Calculated properties

Q: What does LDA+U give for a vanadium-on-Cu substitution in 3R beta-CuCNS (12.5% V)?
A: The net magnetic moment of the simulation cell (spin only) is 4.002 Bohr magnetons and the maximum atom-resolved spin moment is 2.843 Bohr magnetons.

Q: What does r²SCAN give for Sn2 Ta1 in P3₂12?
A: The unit-cell edge length a is 5.369 angstrom and the unit-cell parameter c is 7.408 angstrom.

Task: estimate the HSE06+D3(BJ) result for a 2D sheet of Hf1 Se4 Te1 in P2/m (4 layers).
Answer: theoretical band gap Eg 1.3 eV

Q: What does r²SCAN give for Cr1 In1 O2(112̄0) in R3̄m (9.0 Å film)?
A: The conduction band minimum below the vacuum level is 3.8 eV.

Task: estimate the r²SCAN result for IrRhP4 in Pc.
Answer: hole eff. mass (directional harmonic avg.) 0.344 m0, 50th-percentile optical transition energy 3.973 eV and formation energy referenced to the P21/c phases of RhP₂ and IrP₂ -1.029 meV/atom

Task: estimate the MS2 result for Ba1 Nb7 O9 in P4/mmm.
Answer: DOS near EF (about ±0.4 eV) 0.253 states/eV per atom

Q: What does MS-B86bl give for a neutral Pd antisite on the As site (Pd(As)) in As2 Ba1 La1 Pd2 in P3̄m1 (24-atom cell)?
A: The DOS near EF (about ±0.4 eV) is 0.404 states/eV per atom.

Task: estimate the HSE result for Nb1 Ni1 Rh1(010) in Amm2 (5.4 Å film).
Answer: DOS near EF (about ±0.2 eV) 0.663 states/eV per atom

Q: What does r2SCAN+rVV10 give for Al1 C1 Nb1 Zr1(112̄0) in P6̄m2 (7.9 Å film)?
A: The surface energy σ is 2.5 J m-2.

Task: estimate the HSE result for Ag7 Pd2(101̄0) in P3̄1m (17.0 Å film) (remark: doubtful: it includes the strain energy of another functional's geometry).
Answer: surface energy σ 1.0 J m-2

Task: estimate the DFT-LDA result for Mn substituting for Ni in Mg2Ni3As in R-3m (1 in 12) (remark: doubtful: it includes the strain energy of another functional's geometry).
Answer: substitutional energy 0.9 eV

Q: What does r²SCAN give for Co2 Mg3 Y2(100) in Cmmm (5.6 Å film) (remark: doubtful: it includes the strain energy of another functional's geometry)?
A: The surface energy σ is 1.2 J m-2.

Task: estimate the optPBE-vdW result for a Br-on-Se substitution (Br(Se)) in a sheet of ordered PdTeSe₀.₅S₀.₅ (1 in 4).
Answer: DOS near EF (about ±0.4 eV) 0.475 states/eV per atom

Q: What does PET-OMat-S+D3(BJ) (machine-learned potential) give for a neutral Hg vacancy (site 1 of 2) in Cd3Hg2Te5 in Cm (30-atom cell, from the pure elements)?
A: The E_f is 1.5 eV.

Task: estimate the r2SCAN+rVV10 result for Co1 Ru1 Sc4(100) in I422 (12.5 Å film).
Answer: E_vac − EF 2.8 eV

Task: estimate the HSE result for Pb substituting for Mg (12-fold site) in Mg2Si in Pnma (1 in 16).
Answer: DOS near EF (about ±0.4 eV) 0.174 states/eV per atom

Q: What does GGA-PBEsol give for Ni5Co2Cu4 in Cm?
A: The V/N is 11 Å3/atom.

Task: estimate the HSE result for Co1 Si1 Ta4(101) in P4/mcc (3.9 Å film).
Answer: theoretical band gap Eg 0.0 eV

Task: estimate the GGA-PBEsol result for B2 Ca1 Co2 N1(100) in I4/mmm (6.9 Å film).
Answer: theoretical band gap Eg 0.0 eV

Task: estimate the r²SCAN result for Pd substituting for Ta in wolframite InTaO4 in P2/c (1 in 4).
Answer: net magnetic moment of the simulation cell (spin only) 1 Bohr magnetons and maximum atom-resolved spin moment 0.288 Bohr magnetons

Task: estimate the r²SCAN result for Be1 Na1 P1(100) in P4/nmm (7.5 Å film).
Answer: conduction band minimum below the vacuum level 2.1 eV

Task: estimate the r2SCAN+rVV10 result for a neutral O vacancy in MnGa2O4 in I-4 (35-atom cell).
Answer: net magnetic moment of the simulation cell (spin only) 25 Bohr magnetons and maximum atom-resolved spin moment 4.258 Bohr magnetons

Q: What does MS0 give for Sn substituting for As (site 1 of 4) in In5AlN2As4 in P3m1 (1 in 12) (remark: doubtful: it includes the strain energy of another functional's geometry)?
A: The substitutional energy is 1.4 eV.

Task: estimate the r²SCAN result for ordered Hf₁.₅Ti₀.₅N₂Se in Cm.
Answer: calculated density 9.113 g/cm3, average nearest-neighbour interatomic distance 2.212 angstrom, unit-cell edge length a 14.53 angstrom, lattice parameter b 3.575 angstrom, unit-cell parameter c 6.165 angstrom and β (conventional cell) 114.8 degrees

Q: What does r²SCAN give for V3WMn4 in Pmmm?
A: The unit-cell edge length a is 2.895 angstrom, the lattice parameter b is 4.096 angstrom, the unit-cell parameter c is 8.165 angstrom, the calculated density is 9.544 g/cm3, the average nearest-neighbour interatomic distance is 2.476 angstrom and the average nearest-neighbor distance around W (CN = 8) is 2.522 angstrom.

Q: What does r²SCAN give for a neutral Sn-site vacancy (V(Sn)) (next to 1 Ge, 1 Si and 2 Sn) in Ge2 Si7 Sn3 in Cm (36-atom cell)?
A: The DOS near EF (about ±0.4 eV) is 0.119 states/eV per atom.

Task: estimate the GGA-PBEsol result for the (001) surface of Pb2RuBiO6 in P21/c (8.3 Å film) (remark: not the ground state).
Answer: E_vac − EF 4.2 eV

Task: estimate the DFT-LDA result for La4Ru4AlGa in C2 (remark: doubtful: it includes the strain energy of another functional's geometry).
Answer: E_form -0.3 eV/atom

Q: What does PBEsol+SOC give for Ge6 Mn6 Y1(101̄1) in P6/mmm (3.9 Å film) (remark: doubtful)?
A: The E_vac − EF is 4.5 eV.

Task: estimate the HSE12+SOC result for In3Al4AsSb6 in Cm.
Answer: theoretical largest energy gap near the Fermi level 0.404 eV and theoretical energy separation between the highest filled and lowest empty states 0.404 eV

Q: What does rVV10 give for a sheet of Sb2S3 in P-1 (2 layers) (remark: doubtful)?
A: The hole eff. mass (directional harmonic avg.) is 1.658 m0.

Q: What does r²SCAN give for a Fe-on-Ni substitution (Fe(Ni)) in Ni1 O6 Sr2 W1 in I4/m (1 in 4)?
A: The unit-cell edge length a is 5.571 angstrom, the unit-cell parameter c is 7.892 angstrom, the mean dopant–neighbour distance over the 6 closest atoms is 2.024 angstrom and the lattice volume change on a per-atom basis is -0.234 %.